Simulation summary

hcp Os (0001)/TiSi2-type RuAl2 (001) Schottky contact | r²SCAN+rVV10 with HSE06 band edges (remark: this method failed a lab check: a barrier's change between two metals on one substrate) | electron barrier height 0.96 eV | hole barrier height -0.37 eV
Al0.5Ga0.5As0.625P0.375/In0.125Ga0.875As0.625P0.375 heterostructure on GaAs(110) | HSE06 with spin–orbit coupling | conduction band lineup (second layer measured from the first layer) -0.208 eV | valence band lineup (first layer measured from the second layer) -0.281 eV | computed bandgap of the first layer 1.970 eV | computed bandgap of the second layer 1.481 eV
tetragonal AlInAs2 (001) [zincblende (100)]/tetragonal ZnSnP2 (100) interface, fit 3 | r²SCAN+rVV10 | d_min across the interface 2.37 angstrom
CrB in contact with GaAs (100) | r2SCAN meta-GGA | interfacial energy γ 2.17 J/m2